DFT results

r2SCAN on r2SCAN+rVV10 geometries run on Si(100)-(2×1), with one H on each dimer atom, C atom (in C6H10; bonded to 3 H and C; one of 2 alike) of reacted 3-hexyne (inserted into a surface Si-Si bond), coverage 0.85 per nm² (remark: other products may be lower) finished: C Bader charge (ground state) = 0.03 e, atoms-in-molecules (AIM) charge on C with the core vacancy present and its charge counted = -1.08 e, extra electrons in the adsorbate's Bader volumes with the core hole relative to the ground state (overestimate of charge transfer) = 0.18
r2SCAN+rVV10 run on free-standing (101) slab of polar orthorhombic (Pca21) ZrO₂ with 4 cation layers, Ps along c, 1 × (OH⁻ on the + face, H⁺ on the − face) adsorbed per cell of area 37 Å² (remark: not checked against measurements; sensitive to the arrangement of H) finished: ΔE_vac (P+ surface minus P− surface) = -0.20 eV, IP − IP_bare (each from the bulk valence band edge and averaged over both faces) = 0.12 eV
r2SCAN with semicore states run on amorphous Ga₂O₃, O atom (bonded to 3 Ga at 1.86 to 1.91 Å), melt-quench model no. 3, without defects (remark: such values missed their lab check; a learned potential made the glass) finished: ¹⁷O QCC (C_Q) = 6.43 MHz
r2SCAN meta-GGA run on amorphous In-Ga-Zn oxide (In:Ga:Zn = 1:1:2), metal with the most spin at interstitial H (charge 0; with a neutral H atom or a hole on O) (remark: a learned potential made the glass; the isotropic part lacks core polarization; such forms are almost never the stable ones; some sites aren't minima in HSE06; most sites ionize in HSE06) finished: isotropic ⁶⁷Zn hyperfine coupling (mean over 10 sites where that is Zn) = -37.0 MHz, isotropic ⁶⁷Zn hyperfine coupling (lowest of 10 sites where that is Zn) = -61.0 MHz, isotropic ⁶⁷Zn hyperfine coupling (highest of 10 sites where that is Zn) = -1.0 MHz, scatter (1σ) of the isotropic ⁶⁷Zn hyperfine coupling (over 10 sites where that is Zn) = 20 MHz, isotropic ⁶⁷Zn hyperfine coupling (mean over the 3 sites where it's bonded to 3 O and 1 H) = -31.0 MHz, isotropic ⁶⁷Zn hyperfine coupling (mean over the 5 sites where it's bonded to 4 O and 1 H) = -48.0 MHz
harmonic transition-state theory on optB88-vdW//rev-vdW-DF2 run on reaction AlH3(N(CH3)3)* → AlH2(N(CH3)3)* + H* on Ir(111) precovered with 11.6 Al per nm², A = 1.03 nm² (remark: the same calculation in rev-vdW-DF2 missed its lab check on clean surfaces' barriers; the surface itself rearranges; an adsorbed state may be short-lived; the search may have missed a lower arrangement of the layer; no saddle, as the path falls straight to the products; may be too fast, as any rise to the separated fragments isn't counted) finished: log10(kf/s⁻¹) at 200 °C = 13.0, log10(kf/s⁻¹) at 300 °C = 13.1, log10(kf/s⁻¹) at 400 °C = 13.1
B2GP-PLYP-D3(BJ)//ωB97X-D3(BJ) run on gas-phase dissociative electron attachment e⁻ + RuCpEt(CO)2 → RuCp(CO)2⁻ + C2H5 (remark: not checked against measurements) finished: 0 K thermochemical threshold energy = 0.20 eV
PBE0-D3(BJ) run on gaseous Ge(OAc)2 finished: permanent electric dipole moment = 1.69 D, E(HOMO) = -7.33 eV, theoretical E_gap (HOMO-LUMO) = 6.70 eV, ZPE = 270.3 kJ mol⁻¹, S° at T = 298 K = 435 J/(mol K), harmonic IR peak position of the most intense band = 1485 cm⁻¹
HSE06 on r2SCAN geometries run on low-density a-InGaZnO₄ model with ρ = 5.24 g·cm⁻³, Ga atom (bonded to 4 O; 3.15 Å from the defect) at interstitial H (charge +1; as a hydroxyl; nearest metals Ga at 2.4 Å, Ga at 2.5 Å, Zn at 2.9 Å, Zn at 3.1 Å and Ga at 3.2 Å) (remark: such values missed their lab check; a learned potential made the glass) finished: ⁷¹Ga quadrupole coupling constant (C_Q) = 10.0 MHz
r2SCAN meta-GGA run on an extra In atom in amorphous SiBCN with 8% H, charge +3, mean over cells' lowest sites (remark: this method missed its lab check; the glass is a bond-switching model; the guest binds to a flaw of the glass in some cells) finished: shortest interatomic distance from In = 2.40 angstrom
a collision-limit estimate on r2SCAN-D4//PBE0-D3(BJ) run on gas-phase reaction Sn(OiPr)2 → Sn(OiPr) + OiPr (remark: not checked against measurements) finished: log10 of the upper-bound first-order rate constant (s⁻¹) in the high-pressure limit at 200 °C = -17.5, log10 of the upper-bound first-order rate constant (s⁻¹) in the high-pressure limit at 300 °C = -10.9, log10 of the upper-bound first-order rate constant (s⁻¹) in the high-pressure limit at 400 °C = -6.4
RPBE on r2SCAN geometries run on IrSi in Pnma, slip on (101) with slip vector [010], glide-plane interlayer distance 1.69 Å, b the shortest and c the longest cell axis (remark: not checked against measurements) finished: unstable SFE with both in-plane and out-of-plane relaxation = 915 mJ/m²
HSE06 on r2SCAN geometries run on amorphous In-Ga-Zn oxide (In:Ga:Zn = 3:1:1), O atom (bonded to 3 In and 1 Zn; 2.78 Å from the defect) at an O vacancy holding two H (charge +2; as one H on metal and a hydroxyl; the missing O was bonded to 1 In and 3 Zn; nearest metals In at 2.0 Å, Zn at 2.1 Å, Zn at 2.3 Å, Zn at 2.8 Å and Zn at 3.1 Å) (remark: such values missed their lab check; a learned potential made the glass) finished: ¹⁷O QCC (C_Q) = 2.52 MHz
rev-vdW-DF2//r2SCAN+rVV10 run on bare Cu(111), reaction Ru(EtCp)2 → Ru(EtCp)* + EtCp* (Ru(EtCp)2 = bis(ethylcyclopentadienyl)ruthenium) at a full inhibitor layer of trichloro(propyl)silane (bound by Si(nPr)Cl3 → SiC3H7Cl2* + Cl*; 2.0 per nm²), less one molecule per cell,, 1.48 nm² cell (remark: not checked against measurements; an unconfirmed saddle; the inhibitors move aside, over an unknown barrier) finished: ΔETS (vs. separated reactants) = 0.24 eV, reaction barrier from the adsorbed state = 1.31 eV, ΔETS, inhibited minus uninhibited surface, each at its best site = 0.14 eV
rev-vdW-DF2 run on reaction CH₃C(C)CH₃* + O* → CH₃C(C)CH₂* + OH* on the Ru(0001) surface finished: length of the breaking C-H bond in the transition state = 1.44 angstrom, transition-state H–O distance for the bond being formed = 1.19 angstrom, rigid-slab imaginary frequency at the first-order saddle point, given as a positive number = 1206 cm⁻¹, net Bader charge of the adsorbate at the transition state = -1.03 e, ZPE(TS) − ZPE(reactant state) = -0.12 eV
r2SCAN meta-GGA run on amorphous phase of In-Ga-Zn-O with 1:3:2 cation stoichiometry, O atom (bonded to 2 Ga and 1 Zn; 2.83 Å from the defect) at an O vacancy holding one H (charge -1; as H on metal; the missing O was bonded to 3 Ga; nearest metals Ga at 1.6 Å, Ga at 1.8 Å, Ga at 2.1 Å, Ga at 3.4 Å and Ga at 3.6 Å) (remark: not checked against measurements; a learned potential made the glass; metals trap two of the electrons, and in HSE06 such forms are almost never as stable as charge +1; without the cell's charged background, about 0.2 eV higher per unit of positive charge; with the core hole its sign may differ) finished: initial-state O 1s core-level binding energy shift relative to the O average in the defect-free film = -0.25 eV, O 1s binding energy shift in the initial-state approximation, relative to the same atom without the defect = -0.25 eV
rev-vdW-DF2//r2SCAN+rVV10 run on 4H-SiC(0001) with single-bilayer steps and hydrogen passivation everywhere but the reaction site, reaction H(g) + CH3* → CH2* + H2(g) (abstraction by a radical) at a surface C atom at a step's edge, co-adsorbed H on an adjacent C, slab supercell with 2.62 nm² surface area per side (remark: not checked against measurements) finished: reactant adsorption energy (negative if bound) = -0.07 eV, energy change on going from the separated reactants to the separated products = -0.57 eV, reaction energy ΔE, separated reactants → adsorbed products (before desorption) = -0.60 eV, ΔE_des of the gaseous product = 0.03 eV
RPBE//rev-vdW-DF2 run on reaction HCOOH* + I* → HCOO* + HI* on the Mo(321) surface (remark: not checked against measurements) finished: ΔEr (each adsorbed species calculated separately) = 0.98 eV
PBEsol + Boltzmann transport with a constant mean free path run on Hf₂Pt₃ in I4/mmm, cell and coordinates from the r²SCAN meta-GGA (remark: the same calculation in r2SCAN missed its lab check; the lattice has imaginary phonons at 295 K in one or more functionals) finished: Hall carrier concentration nH at 295 K (from the magnitude of the mean RH) = 8.60 ×10²² cm⁻³, Hall mobility per nm of mean free path at 295 K = 0.548 cm2/V·s
rev-vdW-DF2 with HSE06 band edges run on ceria (CeO₂), Cu interstitial (Cuᵢ), each chemical potential set to the energy per atom of the pure element (remark: a lower state may be missing; not checked against measurements) finished: defect formation energy at mid-gap = 1.83 eV, most stable charge state with the Fermi level at midgap = 1 e
rev-vdW-DF2 run on Al(Me-amd) adsorbed on Al/Ni-terminated NiAl(110), Me-amd: N,N'-dimethylacetamidinate (remark: this method missed its lab check) finished: formation energy relative to Al(s), CH₄(g), NH₃(g) and H₂(g) = 2.31 eV
HSE06-D3(BJ)//r2SCAN+rVV10 with a ωB97M-V cluster correction run on SiO₂(0001) (α-quartz, 9.7 geminal SiOH/nm²), etch step (*O)2SiF2 + HCl(g) + H2O(g) → (*O)SiClF2 + *OH + H2O(g) (HCl breaking the Si-O back bond, with H2O as the proton's relay), in-plane cell area of 1.44 nm² (remark: r2SCAN+rVV10 missed its lab check on barriers; a higher saddle may lie on the way; the saddle covers only a later part of the step) finished: transition state energy ETS referenced to the free reactants = 0.65 eV
optB88-vdW//r2SCAN+rVV10 run on OH-covered wurtzite CoO(0001) (5.7 bridging OH/nm²) as a model for the native oxide on Co, reaction [C6H5N]H* + HfCl4 → [C6H5N]HfCl3* + HCl at a full inhibitor layer of aniline (bound by aniline + OH* → C6H6N* + H2O; 3.6 per nm²), supercell area of 1.40 nm² (remark: not checked against measurements; other bonds change too; this method nearly closes the oxide's gap) finished: ΔEr for non-interacting reactants going to non-interacting products = 1.55 eV
harmonic transition-state theory on optB88-vdW//rev-vdW-DF2 run on CH₃CH(CH)NCHCH(ads) → CH₃C(CH)NCHCH(ads) + H(ads) on NiSi(010) (Ni/Si termination, b < a < c) (remark: the same calculation in rev-vdW-DF2 missed its lab check on barriers) finished: log10(kf/s⁻¹) at 200 °C = 4.8, log10(kf/s⁻¹) at 300 °C = 6.2, log10(kf/s⁻¹) at 400 °C = 7.3, lg(k_rev/s⁻¹) at 300 °C, site-normalised, unit coverages = 2.5
r2SCAN+rVV10 run on sphalerite-structure Al₀.₇₅Sc₀.₂₅N:Ga (16.7 at.% of cations), relaxed lattice parameters and positions (zero stress), one Al₂₈Sc₁₂Ga₈N₄₈ SQS, no configurational averaging finished: Q_Bader(Al), mean = 2.48 e, Q_Bader(Sc), mean = 1.87 e, Q_Bader(Ga), mean = 1.61 e, Q_Bader(N), mean = -2.19 e
r2SCAN+rVV10//rev-vdW-DF2 run on the reaction Al(CH3CH(CH2)CH3)Cl* → Al(CH3CH(CH2)CH3)* + Cl* on Al/Sc-terminated Al3Sc(111) (remark: the same calculation in rev-vdW-DF2 missed its lab check) finished: transition-state energy relative to the adsorbed reactant = 0.18 eV
binary-encounter-Bethe (BEB) theory on Hartree-Fock orbitals with an ωB97M-V threshold run on gaseous CoFCl2, name: dichlorofluorocobalt (remark: not checked against measurements; Hartree-Fock's electronic state may differ from DFT's) finished: total electron-impact ionization cross section at the peak = 9.03 Å², energy of the electron-impact ionisation cross-section maximum = 84 eV
HSE06-D3//r2SCAN+rVV10 run on HBr adsorbed at the a-Al₂O₃ surface with an F density of 7.2 per nm², intact molecule, surface coverage 0.90 nm^-2 (remark: not checked against measurements; one small patch, and a learned potential made the glass; the surface is metastable, as it has a lower form; a bond of the surface opens) finished: binding energy to the surface (negative if bound) = -0.66 eV
ωB97M-V/SMD//B3LYP-D4 run on aqueous cleavage of the Si-O bond of SiF2-O in the ring SiF2O(SiH2O)4 (a cluster model of SiO2) by OH⁻, with 3 extra explicit water molecules and 1 M etchant, via an associative route (remark: this method missed its lab check) finished: ΔG‡ component at 25 °C from the electronic energy in vacuum = 50.4 kJ mol⁻¹, implicit solvation contribution to the free energy barrier at 25 °C = 23.8 kJ mol⁻¹, ZPE contribution to ΔG‡ at 25 °C = -6.6 kJ mol⁻¹, thermal enthalpy contribution to the Gibbs free energy of activation at 25 °C = -1.5 kJ mol⁻¹, −TΔS contribution to ΔG‡ at 25 °C = 0.3 kJ mol⁻¹
r2SCAN on PBEsol geometries run on RuAl in Pm3̄m, randomly distributed substitutional Al on Ru sites, 6% of Ru sites, equivalent to 2.8 per 100 total lattice sites finished: DOS at EF = 0.67 states/(eV atom)
RPBE run on regular Hf-O bond near the a-HfO₂/a-In₂O₃ interface, 2.0 Å into the amorphous HfO2 from interface 1, total charge 0, reaction: among the atoms of Hf-O + HF, a step that breaks O-H and forms O-H (remark: one path at one site in one model; a more direct path may be much lower; not checked against measurements) finished: energy at the top of the minimum-energy path relative to the unreacted neutral site and isolated HF = 0.76 eV
r2SCAN + T-matrix and Boltzmann transport run on cubic GaAs, Cd incorporated on the Ga sublattice (Cd_Ga), net charge -1 per defect, number density 1 x 10^20/cm^3, scattering by free charge carriers excluded (remark: this method missed its lab check on dopants that give free carriers; the defect's scattering is probably a little low) finished: kL (T = 200 K) = 38.5 W/m·K, kL (T = 400 K) = 20.8 W/m·K, kL (T = 600 K) = 14.3 W/m·K
PBE0-D3(BJ)//ωB97X-D3(BJ) run on gas-phase dissociative electron attachment e⁻ + BCl2(OtBu) → BCl2 + OtBu⁻ (remark: not checked against measurements) finished: 0 K thermochemical threshold energy = 3.94 eV